With GFN1-xTB (tight binding), we obtain for rhombohedral ordered Sn<sub>0.5</sub>Ge<sub>0.25</sub>Si<sub>0.25</sub> [R3m] (biaxial ε<sub>∥</sub> = +2.4%, (0001) plane) an energy relative to the unstrained cell of 9.447 meV/atom and a mean in-plane stress, positive in tension of 2.283 GPa.
With rigid-ion Morse (force field), we obtain for orthorhombic ordered Sn<sub>0.5</sub>Ge<sub>0.5</sub>O<sub>2</sub> [Pmn2<sub>1</sub>] (biaxial ε<sub>∥</sub> = -0.8%, (001) plane) a volume of 10.6 Å³/atom.
Calculations on MnFeGe4 [I422] with PBEsol yield a net magnetic moment of 0.41 μB/atom.
Calculations on ZrV2N3 [Immm] with PBEsol yield a density of 6.739 g/cm³, a mean distance to the nearest neighbour of 2.055 Å, a lattice constant a of 2.986 Å, a lattice constant b of 4.283 Å, a lattice constant c of 9.058 Å and a mean distance from the V site to its 6 nearest neighbours of 2.107 Å.